PbAgCs2Br5Cl (space group I4mm, tetragonal) by r2SCAN → formation energy -1.43 eV atom⁻¹
AgCu8 (space group R-3), (0001) surface, 6.3 Å film by r2SCAN → density of electronic states g(E) within roughly 0.2 eV on either side of the Fermi level 0.280 states/eV per atom